At the PET-OMAD-S (machine-learned potential) level, a free-standing 2D crystal of tin(IV) sulfide (in-plane strain: +1.2%, biaxial) (remark: without LO-TO splitting) shows a top zone-centre optical mode of 343 cm-1.
According to SevenNet-0 (machine-learned potential), RuSe3Yb [#62] (remark: doubtful: it relaxed to a cell whose proportions differ from the given one's by over 8%; without LO-TO splitting) has a top zone-centre optical mode of 221 cm-1.
According to MACE-MPA-0 (machine-learned potential), Ir3Si2 [#164] (remark: without LO-TO splitting) has a top zone-centre optical mode of 350 cm-1.
At the PBEsol level, CInNbZr [#164] (remark: without LO-TO splitting) shows a top zone-centre optical mode of 619 cm-1.